DFT results

We ran HISS on a nearest-neighbor v_{O}–Sc_{Hf} pair in monoclinic HfO2 (on the O site with 3 Hf neighbours at a mean 2.08 Å, net spin 1 μB at charge 0 and 0 μB at charge -1, in a metastable form at charge -1) (remark: such values missed their lab check) and found that its relaxation energy (charge 0, from the geometry of charge -1) is 1.08 eV, its Huang Rhys factor (charge 0, from the geometry of charge -1) is 30, its effective phonon energy (charge 0, along the 0/-1 configuration coordinate) is 30 meV, its relaxation energy (charge -1, from the geometry of charge 0) is 1.00 eV, its Huang Rhys factor (charge -1, from the geometry of charge 0) is 28 and its effective phonon energy (charge -1, along the 0/-1 configuration coordinate) is 29 meV.

When F on N's site next to S on N's site in wurtzite GaN (P63mc) (net spin 0 μB at charge +3 and 1 μB at charge +2, in a metastable form at charge +3) is calculated with HSE06 (remark: one charge is never the lowest (negative U); the pair isn't bound at some charges; from an extrapolated curve; such values missed their lab check), the relaxation energy (charge +2, from the geometry of charge +3) is 1.18 eV.

When a C_{Al} center in alpha-Al2O3 (R-3c) (net spin 1 μB at charge -2 and 2 μB at charge -3) is calculated with HSE06 (remark: one charge is never the lowest (negative U); the spin is unsure; such values missed their lab check), the relaxation energy (charge -2, from the geometry of charge -3) is 1.51 eV, the Huang Rhys factor (charge -2, from the geometry of charge -3) is 26, the effective phonon energy (charge -2, along the -2/-3 configuration coordinate) is 51 meV, the relaxation energy (charge -3, from the geometry of charge -2) is 1.91 eV, the Huang Rhys factor (charge -3, from the geometry of charge -2) is 25 and the effective phonon energy (charge -3, along the -2/-3 configuration coordinate) is 72 meV.

When a nearest-neighbor v_{O}–Ca_{Ga} pair in β-Ga2O3 (C2/m) (on the Ga site with 4 O neighbours at a mean 1.84 Å and the O site with 3 Ga neighbours at a mean 1.91 Å, net spin 1 μB at charge +2 and 0 μB at charge +1, in a metastable form at charge +1) is calculated with DD-r2SCAN (remark: such values missed their lab check), the relaxation energy (charge +2, from the geometry of charge +1) is 1.33 eV, the Huang Rhys factor (charge +2, from the geometry of charge +1) is 37, the effective phonon energy (charge +2, along the +2/+1 configuration coordinate) is 31 meV, the relaxation energy (charge +1, from the geometry of charge +2) is 1.51 eV, the Huang Rhys factor (charge +1, from the geometry of charge +2) is 36 and the effective phonon energy (charge +1, along the +2/+1 configuration coordinate) is 37 meV.

We ran HISS on Zn on Si's site in 4H-SiC (P63mc) (on the hexagonal site of Si, net spin 3 μB at charge +1 and 2 μB at charge 0) (remark: the spin is unsure; such values missed their lab check) and found that its relaxation energy (charge +1, from the geometry of charge 0) is 0.40 eV, its Huang Rhys factor (charge +1, from the geometry of charge 0) is 8.2, its effective phonon energy (charge +1, along the +1/0 configuration coordinate) is 42 meV, its relaxation energy (charge 0, from the geometry of charge +1) is 0.42 eV, its Huang Rhys factor (charge 0, from the geometry of charge +1) is 8.0 and its effective phonon energy (charge 0, along the +1/0 configuration coordinate) is 46 meV.

We ran HSE06 on interstitial O next to interstitial O in β-Si3N4 (P63/m) (net spin 0 μB at charge -2 and 1 μB at charge -3, in a metastable form at charge -2) (remark: a lower electronic state was found; one charge is never the lowest (negative U); the pair isn't bound at some charges; such values missed their lab check) and found that its relaxation energy (charge -2, from the geometry of charge -3) is 2.43 eV, its Huang Rhys factor (charge -2, from the geometry of charge -3) is 38, its effective phonon energy (charge -2, along the -2/-3 configuration coordinate) is 61 meV and its effective phonon energy (charge -3, along the -2/-3 configuration coordinate) is 40 meV.

When a Si_{i} center in diamond cubic Si (Fd-3m) (net spin 1 μB at charge +1 and 0 μB at charge 0, in a metastable form at charge +1) is calculated with DD-r2SCAN (remark: one charge is never the lowest (negative U); such values missed their lab check), the relaxation energy (charge +1, from the geometry of charge 0) is 0.35 eV and the relaxation energy (charge 0, from the geometry of charge +1) is 0.44 eV.

We ran r²SCAN on Si on Al's site next to a vacancy of Al in wurtzite AlN (P63mc) (net spin 3 μB at charge +1 and 2 μB at charge 0) (remark: the spin is unsure; such values missed their lab check) and found that its relaxation energy (charge +1, from the geometry of charge 0) is 0.43 eV, its Huang Rhys factor (charge +1, from the geometry of charge 0) is 5.9, its effective phonon energy (charge +1, along the +1/0 configuration coordinate) is 54 meV, its relaxation energy (charge 0, from the geometry of charge +1) is 0.43 eV, its Huang Rhys factor (charge 0, from the geometry of charge +1) is 5.9 and its effective phonon energy (charge 0, along the +1/0 configuration coordinate) is 55 meV.

When a N_{O} center in bixbyite In2O3 (net spin 0 μB at charge +1 and 1 μB at charge 0) is calculated with HSE06 (remark: one charge is never the lowest (negative U); a lower electronic state was found; from an extrapolated curve; such values missed their lab check), the relaxation energy (charge 0, from the geometry of charge +1) is 3.78 eV.

We ran HSE06 on a Ta_{Ti} center in rutile TiO2 (net spin 0 μB at charge +1 and 1 μB at charge 0) (remark: depends on the cell's size; such values missed their lab check) and found that its relaxation energy (charge +1, from the geometry of charge 0) is 0.89 eV, its Huang Rhys factor (charge +1, from the geometry of charge 0) is 16, its effective phonon energy (charge +1, along the +1/0 configuration coordinate) is 46 meV, its relaxation energy (charge 0, from the geometry of charge +1) is 0.51 eV, its Huang Rhys factor (charge 0, from the geometry of charge +1) is 9.1 and its effective phonon energy (charge 0, along the +1/0 configuration coordinate) is 40 meV.

When N on O's site next to Si on Ga's site in InGaZnO4 (P2/m) (with its cations ordered, on the O site with 2 Ga + 2 Zn neighbours at a mean 2.03 Å, net spin 1 μB at charge +1 and 0 μB at charge 0) is calculated with HSE06 (remark: such values missed their lab check), the relaxation energy (charge +1, from the geometry of charge 0) is 1.12 eV, the Huang Rhys factor (charge +1, from the geometry of charge 0) is 40, the effective phonon energy (charge +1, along the +1/0 configuration coordinate) is 23 meV, the relaxation energy (charge 0, from the geometry of charge +1) is 1.25 eV, the Huang Rhys factor (charge 0, from the geometry of charge +1) is 45 and the effective phonon energy (charge 0, along the +1/0 configuration coordinate) is 24 meV.

We ran r²SCAN on a nearest-neighbor v_{O}–Sc_{Hf} pair in HfZrO4 (Pc) (on the O site with 2 Hf + 2 Zr neighbours at a mean 2.19 Å, net spin 1 μB at charge -2 and 0 μB at charge -3, in a metastable form at charge -3) (remark: the pair isn't bound at some charges; one charge would lose its carrier to a band; from an extrapolated curve; such values missed their lab check) and found that its relaxation energy (charge -3, from the geometry of charge -2) is 0.51 eV and its Huang Rhys factor (charge -3, from the geometry of charge -2) is 12.

When a Cu_{Y} center in C-type Y2O3 (on the Y site with 6 O neighbours at a mean 2.28 Å, net spin 1 μB at charge -1 and 0 μB at charge -2) is calculated with HSE06 (remark: it has rearranged away from the named sites; such values missed their lab check), the relaxation energy (charge -1, from the geometry of charge -2) is 1.59 eV, the Huang Rhys factor (charge -1, from the geometry of charge -2) is 54, the effective phonon energy (charge -1, along the -1/-2 configuration coordinate) is 26 meV, the relaxation energy (charge -2, from the geometry of charge -1) is 1.59 eV, the Huang Rhys factor (charge -2, from the geometry of charge -1) is 61 and the effective phonon energy (charge -2, along the -1/-2 configuration coordinate) is 23 meV.

When a Fe_{Ge} center in zincblende GeSi (F-43m) is calculated with r2SCAN with HSE06 band edges (remark: unreliable, as a larger cell changes the relaxation energy greatly; this method missed its lab check on levels), the relaxation energy (hole capture at charge -1) is 0.21 eV.

We ran DD-r2SCAN on a nearest-neighbor Mg_{C}–Ge_{C} pair in diamond (C) (net spin 1 μB at charge +1 and 0 μB at charge 0) (remark: it has rearranged away from the named sites; such values missed their lab check) and found that its relaxation energy (charge +1, from the geometry of charge 0) is 0.14 eV, its Huang Rhys factor (charge +1, from the geometry of charge 0) is 2.8, its effective phonon energy (charge +1, along the +1/0 configuration coordinate) is 49 meV, its relaxation energy (charge 0, from the geometry of charge +1) is 0.23 eV, its Huang Rhys factor (charge 0, from the geometry of charge +1) is 3.7 and its effective phonon energy (charge 0, along the +1/0 configuration coordinate) is 63 meV.

When an Y_{Ge} center in argutite (GeO2) (net spin 2 μB at charge +1 and 1 μB at charge 0) is calculated with DD-r2SCAN (remark: from an extrapolated curve; such values missed their lab check), the relaxation energy (charge +1, from the geometry of charge 0) is 1.25 eV and the Huang Rhys factor (charge +1, from the geometry of charge 0) is 30.

We ran DD-r2SCAN on a Te_{O} center in wurtzite ZnO (net spin 1 μB at charge +1 and 0 μB at charge 0) (remark: such values missed their lab check) and found that its relaxation energy (charge +1, from the geometry of charge 0) is 0.63 eV, its Huang Rhys factor (charge +1, from the geometry of charge 0) is 21, its effective phonon energy (charge +1, along the +1/0 configuration coordinate) is 23 meV, its relaxation energy (charge 0, from the geometry of charge +1) is 0.68 eV, its Huang Rhys factor (charge 0, from the geometry of charge +1) is 22 and its effective phonon energy (charge 0, along the +1/0 configuration coordinate) is 25 meV.

When a Pt_{Ga} center in zincblende GaP (net spin 0 μB at charge -1 and 1 μB at charge -2) is calculated with HSE06 (remark: the spin is unsure; a lower electronic state was found; such values missed their lab check), the relaxation energy (charge -1, from the geometry of charge -2) is 0.31 eV, the Huang Rhys factor (charge -1, from the geometry of charge -2) is 22, the effective phonon energy (charge -1, along the -1/-2 configuration coordinate) is 13 meV, the relaxation energy (charge -2, from the geometry of charge -1) is 0.21 eV, the Huang Rhys factor (charge -2, from the geometry of charge -1) is 18 and the effective phonon energy (charge -2, along the -1/-2 configuration coordinate) is 10 meV.

We ran HISS on a Cl_{O} center in baddeleyite (ZrO2) (on the O site with 3 Zr neighbours at a mean 2.09 Å, net spin 0 μB at charge +1 and 1 μB at charge 0) (remark: from an extrapolated curve; such values missed their lab check) and found that its relaxation energy (charge 0, from the geometry of charge +1) is 0.77 eV and its Huang Rhys factor (charge 0, from the geometry of charge +1) is 15.

We ran HSE06 on a Ni_{La} center in A-La2O3 (net spin 1 μB at charge -2 and 0 μB at charge -3) (remark: it has rearranged away from the named sites; a lower electronic state was found; such values missed their lab check) and found that its relaxation energy (charge -2, from the geometry of charge -3) is 1.23 eV, its Huang Rhys factor (charge -2, from the geometry of charge -3) is 47, its effective phonon energy (charge -2, along the -2/-3 configuration coordinate) is 22 meV, its relaxation energy (charge -3, from the geometry of charge -2) is 1.56 eV, its Huang Rhys factor (charge -3, from the geometry of charge -2) is 63 and its effective phonon energy (charge -3, along the -2/-3 configuration coordinate) is 21 meV.

When P on Si's site next to P on Si's site in α-quartz SiO2 (P3221) (net spin 0 μB at charge +2 and 1 μB at charge +1) is calculated with DD-r2SCAN (remark: one charge is never the lowest (negative U); the pair isn't bound at some charges; such values missed their lab check), the relaxation energy (charge +2, from the geometry of charge +1) is 4.16 eV.

We ran r²SCAN on a Fe_{Mg} center in rocksalt MgO (net spin 4 μB at charge +2 and 5 μB at charge +1) (remark: from an extrapolated curve; such values missed their lab check) and found that its relaxation energy (charge +2, from the geometry of charge +1) is 1.15 eV and its Huang Rhys factor (charge +2, from the geometry of charge +1) is 18.

When a v_{Sn} center in rutile SnO2 (net spin 0 μB at charge 0 and 1 μB at charge -1, in a metastable form at charge 0) is calculated with HSE06 (remark: the same atoms are lower as another defect; from an extrapolated curve; such values missed their lab check), the relaxation energy (charge 0, from the geometry of charge -1) is 1.74 eV and the relaxation energy (charge -1, from the geometry of charge 0) is 3.75 eV.

When a Pd_{Ga} center in CuAu-type InGaAs2 (net spin 0 μB at charge +1 and 1 μB at charge 0) is calculated with HISS (remark: such values missed their lab check), the relaxation energy (charge +1, from the geometry of charge 0) is 0.06 eV, the Huang Rhys factor (charge +1, from the geometry of charge 0) is 3.7, the effective phonon energy (charge +1, along the +1/0 configuration coordinate) is 14 meV, the relaxation energy (charge 0, from the geometry of charge +1) is 0.07 eV, the Huang Rhys factor (charge 0, from the geometry of charge +1) is 4.0 and the effective phonon energy (charge 0, along the +1/0 configuration coordinate) is 15 meV.

When interstitial H in ZrSiO4 (I41/amd) (net spin 0 μB at charge +1 and 1 μB at charge 0) is calculated with HSE06 (remark: one charge is never the lowest (negative U); such values missed their lab check), the relaxation energy (charge +1, from the geometry of charge 0) is 0.90 eV, the Huang Rhys factor (charge +1, from the geometry of charge 0) is 15, the effective phonon energy (charge +1, along the +1/0 configuration coordinate) is 53 meV, the effective phonon energy (charge 0, along the +1/0 configuration coordinate) is 50 meV and the emission width at 0 K (hole capture at charge 0) is 0.58 eV.